[PBEsol] Sc-Ti-Cu compound ScTiCu (P4/nmm): bulk elastic modulus = 99 GPa